LAK on r2SCAN geometries run on amorphous indium gallium zinc oxide with an atomic ratio of In:Ga:Zn = 5:1:6, O atom (bonded to 2 In and 1 Zn at 1.86 to 2.08 Å), defect-free quenched configuration #1 (remark: such values missed their lab check; a learned potential made the glass) finished: ¹⁷O quadrupolar coupling constant C_Q = 2.80 MHz
HSE06 on r2SCAN geometries run on amorphous InGaZnO4, O atom (bonded to 2 Ga and 2 Zn; 3.02 Å from the defect) at an O vacancy (charge +2; the missing O was bonded to 1 In, 2 Ga and 1 Zn; nearest metals In at 2.3 Å, Zn at 2.3 Å, Ga at 2.4 Å, Ga at 2.7 Å and Ga at 2.9 Å) (remark: such values missed their lab check; a learned potential made the glass; includes a lasting rearrangement of the glass) finished: ¹⁷O quadrupolar coupling constant C_Q = -2.27 MHz
HSE06 on r2SCAN geometries run on amorphous indium gallium zinc oxide with an atomic ratio of In:Ga:Zn = 1:3:2, O atom (bonded to 1 In, 1 Ga and 1 Zn; 3.66 Å from the defect) at interstitial H (charge +1; as a hydroxyl; nearest metals Ga at 2.4 Å, Zn at 2.5 Å, Ga at 2.9 Å, In at 3.0 Å and In at 3.0 Å) (remark: such values missed their lab check; a learned potential made the glass) finished: ¹⁷O quadrupolar coupling constant C_Q = 5.43 MHz
r2SCAN run on amorphous indium gallium zinc oxide with an atomic ratio of In:Ga:Zn = 10:1:1, O atom (bonded to 4 In at 2.19 to 2.25 Å), defect-free quenched configuration #4 (remark: such values missed their lab check; a learned potential made the glass) finished: ¹⁷O quadrupolar coupling constant C_Q = -1.93 MHz, electric-field-gradient (EFG) asymmetry η = 0.68
HSE06 on r2SCAN geometries run on amorphous In-Ga-Zn oxide (In:Ga:Zn = 2:1:2), O atom (bonded to 3 Ga; to 2 In and 2 Ga without the defect; 2.94 Å from the defect) at interstitial H (charge +1; as a hydroxyl; nearest metals Ga at 2.3 Å, Ga at 2.5 Å, Zn at 2.7 Å, Ga at 3.3 Å and In at 3.3 Å) (remark: such values missed their lab check; a learned potential made the glass; includes a lasting rearrangement of the glass) finished: ¹⁷O quadrupolar coupling constant C_Q = -2.35 MHz
r2SCAN with semicore states run on amorphous indium gallium zinc oxide with an atomic ratio of In:Ga:Zn = 4:2:3, O atom (bonded to 1 In and 3 Zn at 1.89 to 2.14 Å), defect-free quenched configuration #4 (remark: such values missed their lab check; a learned potential made the glass) finished: ¹⁷O quadrupolar coupling constant C_Q = -1.95 MHz
HSE06 on r2SCAN geometries run on amorphous indium gallium zinc oxide with an atomic ratio of In:Ga:Zn = 2:2:1, O atom (bonded to 2 In and 1 Ga at 1.86 to 2.19 Å), defect-free quenched configuration #8 (remark: such values missed their lab check; a learned potential made the glass; the sign means little, as η is near 1) finished: ¹⁷O quadrupolar coupling constant C_Q = -4.30 MHz
LAK on r2SCAN geometries run on amorphous indium gallium zinc oxide with an atomic ratio of In:Ga:Zn = 1:1:2, O atom (bonded to 3 In and 1 Zn; 2.07 Å from the defect) at an O vacancy holding one H (charge +1; as H on metal; the missing O was bonded to 3 In and 1 Zn; nearest metals Zn at 1.9 Å, In at 2.2 Å, In at 2.3 Å, In at 2.7 Å and Zn at 3.6 Å) (remark: such values missed their lab check; a learned potential made the glass; includes a lasting rearrangement of the glass) finished: ¹⁷O quadrupolar coupling constant C_Q = 2.70 MHz